First-principles data

Crystal  Case  Theory  Mean Bader charge of Ca [e]  Mean Bader charge of Hf [e]  Mean Bader charge of Zr [e]  Mean Bader charge of O [e]
antipolar orthorhombic (Pbca) Hf0.5Zr0.5O2 with Ca on 6.25% of the cation sites and compensating vacancies on 3.12% of the O sites  clamped to the polar phase's (001) plane at 0% biaxial strain, in its own lowest orientation, one quasi-random Hf15Zr15Ca2O62 cell  r²SCAN+rVV10  1.59  2.72  2.68  -1.36